Computed values

Compound & Symmetry & Functional & Distance to the next valence band [eV] \\
\hline
RaSeO3 & P21/m & r2SCAN meta-GGA & 0.00 \\
monoclinic PaLaSr2P4 & P2/m & r2SCAN+rVV10 & 0.19 \\
triclinic C4H9NO2S & P-1 & r2SCAN+rVV10 & 0.09 \\
monoclinic K2NaCoC6N6 & P21/c & r2SCAN meta-GGA & 0.00 \\
K3NaBr4 & Cmmm & r2SCAN+rVV10 & 0.00 \\
rhombohedral barium hexafluoropalladate(IV) & R-3 & r2SCAN meta-GGA & 0.05 \\
orthorhombic In2Ca5Sb6 & Pbam & r2SCAN+rVV10 & 0.00 \\
monoclinic H3O2 & C2/c & r2SCAN+rVV10 & 0.09 \\
cubic La3CsF10 & Fm-3m & r2SCAN meta-GGA & 0.00 \\
monoclinic WSn2O5 & P21/c & r2SCAN+rVV10 & 0.00 \\
Rb2YGaCl6 & R-3 & r2SCAN+rVV10 & 1.59 \\
rhombohedral NdNaTe2 & R-3m & r2SCAN+rVV10 & 0.00 \\
cubic CoAsTe & P213 & r2SCAN meta-GGA & 0.33 \\
monoclinic BiLuO4 & P21/c & r2SCAN meta-GGA & 0.00 \\
K2CaMgBr6 & P21/c & r2SCAN+rVV10 & 0.00 \\
Dy2GeI2 & P-3m1 & r2SCAN+rVV10 & 0.00 \\
C10H4Cl8N2Zn & P42nm & r2SCAN+rVV10 & 0.00 \\
tetragonal LiBa4CuO10C2 & I-42m & r2SCAN meta-GGA & 0.25 \\
Zn(IO3)2·2H2O & P-1 & r2SCAN+rVV10 & 0.01 \\
C12H15NO5 & P21 & r2SCAN+rVV10 & 0.56 \\
Li2AgSbSe4 & I-4 & r2SCAN+rVV10 & 0.00 \\
ScSb3Te6 & R-3m & r2SCAN+rVV10 & 0.15 \\
InSbO4 & Cmmm & r2SCAN meta-GGA & 0.42 \\
CdTaSbO6 & P-31c & r2SCAN meta-GGA & 0.08 \\
tetragonal In2NaRbBr8 & I-4m2 & r2SCAN+rVV10 & 0.00 \\
monoclinic ZrAuRbTe3 & P21/m & r2SCAN+rVV10 & 0.31 \\
CsMgAlF6 & Imma & r2SCAN meta-GGA & 0.00 \\
tetragonal GaPt2Ti2Sb & I-42d & r2SCAN meta-GGA & 0.00 \\
monoclinic HoP3O9 & Cc & r2SCAN meta-GGA & 0.00 \\
orthorhombic Ba3SiI2 & Fddd & r2SCAN+rVV10 & 0.00 \\
SrTe3 & P-421m & r2SCAN+rVV10 & 0.45 \\
Ag2CdSiSe2S2 & C2 & r2SCAN meta-GGA & 0.40 \\